Simulation summary

compound  system  functional  remark  Si 2p3/2 core-level binding energy relative to EF (calibrated against one experimental peak) [eV]
pristine tungsten (110) substrate  Si atom (in C3H9Si; bonded to 3 C, and to 3 W of the surface) of reacted SiHMe3 (split into C3H9Si (on W) and H (on W)), at a coverage of 0.88/nm²  r2SCAN ΔSCF on r2SCAN+rVV10 geometries  its lab check passed, but had no case like this; other products may be lower  99.85